Calculated properties

According to r2SCAN+U, PbMn2SnO6 in R3, #146 has an n-type DOS effective mass of 1.8 m_e, a conduction band effective density of states Nc at 300 K of 5.9e+19 cm⁻³, a ΔE to next CB (same spin) of 0.91 eV, a separation between the spin-up and spin-down conduction band minima of 1.21 eV, an effective hole mass of 2.6 m_e and a hole density-of-states effective mass of 3.9 m_e.

At the r2SCAN+rVV10 level, La8AsP3Se4 in R-3m shows a heat of formation of -2.12 eV atom⁻¹.

At the DFT-r2SCAN level, α-mercury(II) chromate shows a compression modulus of 28 GPa.

At the DFT-r2SCAN level, La2Pt3AgGa4 in P-4m2, #115 shows an ε′(633 nm) of -7.4 and an imaginary part of the dielectric function at 633 nm of 13.

According to r2SCAN+rVV10, GeSb2Te4 in Pbam has a C44 of 12.5 GPa, a C55 of 1.1 GPa and a C66 of 14.8 GPa.

At the DFT-r2SCAN level, Hf2TiFe3 in P4/mmm, #123 shows an optical absorption per unit volume of a small spherical particle in water between 400 and 700 nm of 8.5 μm²/μm³ and an optical absorption per unit volume of a small spherical particle in water between 700 and 1350 nm of 4.1 μm²/μm³.

According to DFT-r2SCAN, LiSr2TcH6 in P-3m1, #164 has a Tc–H nearest-neighbor distance of 1.81 Å, a Li–H nearest-neighbor distance of 1.99 Å and a Sr–H nearest-neighbor distance of 2.67 Å.

At the DFT-r2SCAN level, FeSi3 in P21/m, #11 shows a L* of 74, an a* (CIELAB colour) of 2, a colour coordinate b* of -2 and a C* value in CIELAB color space of 2.

According to DFT-HSE06, MoSb2 in Cmc21, #36 has a calculated band-gap energy of 0.00 eV.

According to DFT-r2SCAN, La3RuAu in Pnma, #62 has a Drude plasma energy ħΩ_p of 2.03 eV, a root-mean-square Fermi velocity of 2.61 ×10⁵ m/s, an interconnect figure of merit ρλ of 33.8 ×10⁻¹⁶ Ω m², a lowest plasma frequency ωp of 1.83 eV, a plasma frequency along the direction where it is highest of 2.36 eV and a product of bulk resistivity and mean free path (ρ0λ) along the optimal axis of 26.6 ×10⁻¹⁶ Ω m².

According to r2SCAN+U, Co5RhO8 in R-3m, #166 has a shear modulus G of 81.2 GPa, a Young's modulus (Y) of 216 GPa, a Poisson's coefficient ν of 0.33, a D_calc of 6.33 g/cm^3, an incompressibility K of 207 GPa and an elastic anisotropy index Aᵁ of 0.40.

According to DFT-r2SCAN, CsCuO2 in Cmcm has a mean atoms-in-molecules (AIM) basin volume for Cs of 36.9 Å3, a mean atoms-in-molecules (AIM) basin volume for Cu of 12.7 Å3 and a mean atoms-in-molecules (AIM) basin volume for O of 16.2 Å3.

At the DFT-r2SCAN level, LaMg14Ni in Amm2, #38 shows a heat of formation of 0.04 eV atom⁻¹.

According to r2SCAN+rVV10, SrPu2Se4 in Cmcm has an absolute difference between majority- and minority-spin VBM energies of 0.00 eV and an absolute difference between majority- and minority-spin CBM energies of 0.18 eV.

At the DFT-r2SCAN level, Ta4Nb4Pd in I4/mmm, #139 shows a tantalum 5d density of states at the Fermi energy per eV per tantalum atom of 0.66, a niobium 4d density of states at the Fermi energy per eV per niobium atom of 0.73 and a palladium 4d density of states at the Fermi energy per eV per palladium atom of 0.14.

According to r2SCAN + spin-orbit coupling, AgInZrS4 in Imma has a valence-band spin-splitting energy of 0.00 meV, a VB spin-splitting coefficient α of 0.00 eV Å, a conduction-band spin splitting Δc of 0.00 meV and a spin-splitting coefficient αCB of 0.00 eV Å.

According to r2SCAN+rVV10, C5H3ClCuN2O2 in Pbcm has a convex hull distance ΔE_hull of 200 meV atom⁻¹, a cohesive energy of 5.09 eV atom⁻¹ and a D_calc of 2.33 g/cm^3.

According to DFT-r2SCAN, Y2Au6Al3 in R-3c, #167 has an electron occupation of the 4d subshell per yttrium atom of 2.0, a normalized first moment of the occupied Y 4d projected density of states about EF of -2.66 eV, an electron occupation of the 5d subshell per gold atom of 9.6, a normalized first moment of the occupied Au 5d projected density of states about EF of -5.28 eV, an electron occupation of the 3p subshell per aluminum atom of 2.6 and a normalized first moment of the occupied Al 3p projected density of states about EF of -3.86 eV.

According to r2SCAN+rVV10, Sr3SnCl8 in I4/mmm has a ΔE(VB1–VB2) of 0.89 eV.

At the r2SCAN+rVV10 level, C10H12IN3 in P-1, #2 shows a mean atoms-in-molecules (AIM) basin volume for C of 11.0 Å3, a mean atoms-in-molecules (AIM) basin volume for H of 6.5 Å3, a mean atoms-in-molecules (AIM) basin volume for N of 10.8 Å3 and a mean atoms-in-molecules (AIM) basin volume for I of 52.7 Å3.

According to r2SCAN+U+rVV10, K2Co(CO3)2·4H2O in P21/c has a C44 of 16.5 GPa, a C55 of 11.6 GPa, a C66 of 10.3 GPa, a C15 of 8.2 GPa, a C25 of 6.2 GPa and a C35 of -0.5 GPa.

At the DFT-r2SCAN level, Mg6In5Sb in P2/m, #10 shows a mean net atomic charge of Mg from Bader analysis of 1.43 e, a mean net atomic charge of In from Bader analysis of -1.37 e and a mean net atomic charge of Sb from Bader analysis of -1.76 e.

At the DFT-HSE06 level, Cu2(PO4)F in C2/c, #15 shows a calculated direct band gap of 3.97 eV.

According to DFT-r2SCAN, CsSn in I41/acd, #142 has a Sn–Sn nearest-neighbor distance of 2.95 Å and a Cs–Sn nearest-neighbor distance of 4.04 Å.

According to r2SCAN+U, Co2HTeO6 in P1, #1 has a VB1–VB2 splitting in the spin channel of the VBM of 0.03 eV.

At the DFT-r2SCAN level, Na4SnO4 in P-1 shows an electron occupation of the 5s subshell per tin atom of 0.9, an occupied Sn 5s band center relative to the valence band maximum of -6.92 eV, an electron occupation of the 5p subshell per tin atom of 1.1, an occupied Sn 5p band center relative to the valence band maximum of -2.20 eV, an electron occupation of the 2p subshell per oxygen atom of 5.2 and an occupied O 2p band center relative to the valence band maximum of -0.90 eV.

At the DFT-r2SCAN level, TiMnCo2Ir2Ga2 in P-4m2, #115 shows an ε′(633 nm) of 17 and an imaginary part of the dielectric function at 633 nm of 21.

According to r2SCAN+rVV10, CsCuTiSe3 in P21/m has a Cu quadrupolar coupling magnitude of 8.17 MHz, a highest zero-field quadrupole resonance frequency of the Cu nuclei of 4.09 MHz, a principal component of the electric field gradient at the titanium site of -2.82 ×10²¹ V/m², a (Vxx − Vyy)/Vzz at the Ti site of 0.16, a Ti quadrupolar coupling magnitude of 16.8 MHz and a highest zero-field quadrupole resonance frequency of the Ti nuclei of 3.60 MHz.

According to DFT-r2SCAN, CaAgZnGa2 in I-4m2, #119 has an intensity reflection coefficient at 450 nm of 52 %, an intensity reflection coefficient at 550 nm of 53 %, an intensity reflection coefficient at 633 nm of 60 % and an intensity reflection coefficient at 650 nm of 60 %.

At the DFT-r2SCAN level, Ca2In5Bi in Pbam, #55 shows a mean net atomic charge of Ca from Bader analysis of 1.32 e, a mean net atomic charge of In from Bader analysis of -0.35 e and a mean net atomic charge of Bi from Bader analysis of -0.87 e.

According to r2SCAN+rVV10, Na2UTi2Te6 in C2/m, #12 has a saturation magnetisation μ_0M_s of 0.14 T and an electron spin polarisation at εF of 100 %.

According to r2SCAN+rVV10, ScBr4 in C2/m, #12 has a me* (9° from [100]) of 0.60 m_e and a conduction-band effective mass at 9° from the normal to the (001) plane of 3.7 m_e.